Crystal	System	Method	Remark	net number of Ru atoms deposited per unit area per cycle at 100 °C [atoms/nm²]	net number of Ru atoms deposited per unit area per cycle at 200 °C [atoms/nm²]	net number of Ru atoms deposited per unit area per cycle at 300 °C [atoms/nm²]	net number of Ru atoms deposited per unit area per cycle at 400 °C [atoms/nm²]
thermal ALD of Ru on Ru(0001) from Ru(dmpd)2, then CH3CH2I, then H2	doses: 10 Pa for 2 s then 100 Pa for 10 s then 100 Pa for 10 s, with 5 s purges, dmpd: 2,4-dimethylpentadienyl	a mean-field microkinetic model on RPBE//rev-vdW-DF2 (worse than guessing on published processes)	this model missed its lab check; the model has no sink for the precursor's carbon, so any that stays limits growth; no growth of Ru, with solid C favoured; that may be false, as this functional puts deposition too far uphill	0.00	0.00	0.00	0.00